Calculated properties

Q: What does optB88-vdW//rev-vdW-DF2 give for the reaction MoF2* → MoF* + F* on Mo(110) precovered with 10.7 C per nm² (1.12 nm² cell) (remark: the same calculation in rev-vdW-DF2 missed its lab check on clean surfaces' barriers; the surface itself rearranges; the layer rearranges into a higher form than its reference, and a lower one may exist; the layer has a lower arrangement that the search missed; may include a further rebuilding of the surface; the saddle is mainly another motion than the bond's breaking)?
A: The activation energy from the adsorbed reactant is 0.54 eV.

Q: What does r2SCAN+rVV10//rev-vdW-DF2 give for the reaction H2* → 2 H* on Ru(0001) precovered with 2.0 tmm per nm² (1.02 nm² cell, tmm: trimethylenemethane) (remark: the same calculation in rev-vdW-DF2 missed its lab check on clean surfaces' barriers; the top lies below the separated reactants or products)?
A: The activation energy from the adsorbed reactant is -0.01 eV, the E_a,rev (from separately adsorbed products) is 0.88 eV, the apparent activation energy relative to the gas-phase reactant is -0.58 eV and the difference in gas-referenced transition-state energy between the covered and clean surfaces (covered − clean) is 0.09 eV.

Task: estimate the rev-vdW-DF2 result for the surface reaction cyclo[CH2CH2CH2CH2CH2CH](ads) → cyclo[CH2CH2CH2CH2CHCH](ads) + H(ads) on Rh(211) (remark: this method missed its lab check).
Answer: activation energy from the adsorbed reactant 0.15 eV

Q: What does r2SCAN+rVV10//rev-vdW-DF2 give for Ti(NH3)* → Ti(NH2)* + H* on N/Ti-terminated TiN(100) (remark: the same calculation in rev-vdW-DF2 missed its lab check; the barrier may be too low, as DFT didn't follow the whole path)?
A: The activation energy from the adsorbed reactant is 0.32 eV.

Q: What does optB88-vdW//rev-vdW-DF2 give for CH3CH2I(a) → CH3CHI(a) + H(a) on the Ir(111) facet (remark: the same calculation in rev-vdW-DF2 missed its lab check; a reactant or product has no intact minimum)?
A: The activation energy from the adsorbed reactant is 0.83 eV and the apparent activation energy relative to the gas-phase reactant is -0.30 eV.

Task: estimate the rev-vdW-DF2 result for AlHCl(a) → AlCl(a) + H(a) on the Cu(111) facet (remark: this method missed its lab check).
Answer: activation energy from the adsorbed reactant 0.05 eV

Task: estimate the RPBE//rev-vdW-DF2 result for MoO(HCl)(NH)Cl2* → MoO(NH)Cl2* + HCl* on the Mo/N-terminated β-Mo2N(001) surface (remark: only an estimate, as no saddle converged; the top lies below the separated reactants or products).
Answer: activation energy from the adsorbed reactant 0.00 eV

Q: What does optB88-vdW//rev-vdW-DF2 give for the decomposition of adsorbed CH2CHCHC to adsorbed CHCHCHC and adsorbed H on the silicon-terminated (10-11) face of hexagonal MoSi2 (remark: the same calculation in rev-vdW-DF2 missed its lab check; the barrier may be too low, as DFT didn't follow the whole path)?
A: The activation energy from the adsorbed reactant is 0.90 eV.

Q: What does r2SCAN+rVV10//rev-vdW-DF2 give for CH2CH(a) → C2H2(a) + H(a) on the Co(0001) facet (remark: the same calculation in rev-vdW-DF2 missed its lab check)?
A: The activation energy from the adsorbed reactant is 0.04 eV.